DFT results

Formula  Space group  System  Theory  Remark  Result
CaCuO2  P4/mmm, #123  Co_Cu, substituted fraction x = 1/8  DFT (r2SCAN)  -  largest atomic spin magnetic moment 2.095 Bohr magnetons
In2Se  P6_3/mmc, #194  -  r2SCAN+SOC  doubtful  density of states within about 0.4 eV of the Fermi energy 0.256 states/eV per atom
IrMoO6Ru  P3m1, #156  (11-20) facet, 6.9 Å thick  r2SCAN+rVV10  doubtful  net magnetization 0.11 μ_B/atom
C2N5Zr7  C2/m, #12  neutral N_C, cell size N_atoms = 42  GAM  -  density of states within about 0.4 eV of the Fermi energy 0.298 states/eV per atom
Ag4Pt  I4/m, #87  -  AM05  doubtful: it includes the strain energy of another functional's geometry  heat of formation 0.02 eV/atom
Sb4SeTe5  Imm2, #44  (100) facet, 8.7 Å thick  DFT (PBEsol)  -  surface energy 0.22 J m-2
MgAl2GeO6  C2/c  (110) surface, 12.5 Å film  DFT (PBEsol)  -  VBM depth below vacuum 6.44 eV
CaZn2GaAl  I-4m2  (100) surface, 8.1 Å film  DFT-LDA  doubtful  density of states within about 0.2 eV of the Fermi energy 0.409 states/eV per atom